CuI, doped with 10^16.5 cm⁻³ Li, grown at 350 °C with anion share 1 | VASP (PBEsol with hybrid band edges) | log10 of the holes per cm³: 19.48 | acceptor level: 0.150 eV | log10 of the compensating charge per cm³: 17.88 | log10 of the solubility per cm³: 21.44 | supersaturation: -0.611 eV
ZnTe, doped with 10^19.2 cm⁻³ Cu, grown at 850 °C with anion share 1 | VASP (PBEsol with hybrid band edges) | log10 of the holes per cm³: 18.46 | log10 of the solubility per cm³: 19.72 | supersaturation: -0.184 eV
4H-SiC, doped with 10^20.7 cm⁻³ Al, grown at 2200 °C with anion share 1 and 10^−1 bar of hydrogen | VASP (PBEsol) (remark: hydrogen from H2 or its compound with the anion, whichever gives it the lower chemical potential) | log10 of the holes per cm³: 20.70 | acceptor level: 0.160 eV | supersaturation: -0.00407 eV
GaAs (dopant: Be, doping density: 10^20.7/cm³, growth: 875 °C at anion share 1) | VASP (PBEsol with hybrid band edges) | log10 of the holes per cm³: 20.20 | supersaturation: 0.273 eV
GaAs doped to 10^16.4 cm⁻³ with zinc, grown at 600 °C in 10^−1 bar of hydrogen with the anion chemical potential a fraction 0.38 of the way from the anion-poor to the anion-rich limit, and subsequently annealed at 400 °C | VASP (PBEsol with hybrid band edges) | log10 of the holes per cm³: 16.39 | supersaturation: -0.986 eV
SnS co-doped with 10^19.42 cm⁻³ Na and 10^20.7 cm⁻³ Ge and grown at 200 °C with an anion share of 1 | HSE (33% exact exchange) defect energies in mass action | log10 of the holes per cm³: 19.42 | log10 of the compensating charge per cm³: 14.25 | log10 of the solubility per cm³: 17.45 | supersaturation: 0.250 eV
WS₂ doped to 10^20.6 cm⁻³ with tantalum, grown at 1000 °C in 10^−3.5 bar of hydrogen with the anion chemical potential a fraction 0.8 of the way from the anion-poor to the anion-rich limit, and subsequently annealed at 425 °C | HSE06 defect energies with mass action (remark: hydrogen from H2 or its compound with the anion, whichever gives it the lower chemical potential) | log10 of the holes per cm³: 20.60 | log10 of the solubility per cm³: 20.68 | supersaturation: -0.0560 eV
GaP (dopant: Be, doping density: 10^18.8/cm³, growth: 900 °C at anion share 0) | Our DFT code (r²SCAN) | log10 of the holes per cm³: 18.80 | acceptor level: 0.0392 eV | log10 of the solubility per cm³: 19.40 | supersaturation: -0.283 eV